Task: estimate the PET-OMAD-S+D3(BJ) (machine-learned potential) result for Al$_3$P$_2$As (Imm2).
Answer: B$_0$ 82 GPa

Task: estimate the MACE-MPA-0 (machine-learned potential) result for AlIn$_2$GaO$_6$ (R3).
Answer: B$_0$ 180 GPa

Task: estimate the SevenNet-0 (machine-learned potential) result for ordered PdGe$_{0.125}$Si$_{0.875}$ (Cm) (remark: doubtful: it relaxed to a cell whose proportions differ from the given one's by over 8%).
Answer: B$_0$ 129 GPa

Q: What does PET-OMat-S (machine-learned potential) give for YGaAl$_2$N$_4$ (P$\bar{4}$2m)?
A: The B$_0$ is 154 GPa.